DFT results

r²SCAN run on CoAg₆ (space group #148) finished: C33 = 172.1 GPa, C44 = 27.17 GPa, highest spin magnetic moment among all atomic sites = 2.060 Bohr magnetons, VRH Poisson's ratio = 0.369, longitudinal wave velocity of the polycrystalline aggregate = 3.850 km s⁻¹, polycrystalline transverse sound velocity = 1.756 km s⁻¹
PBEsol run on MoNb (space group #65) finished: DOS near EF (about ±0.2 eV) = 0.600 states/eV per atom, average Fermi velocity = 7.860 10⁵ m/s, energy relative to the Imm2 phase = 15.87 meV/atom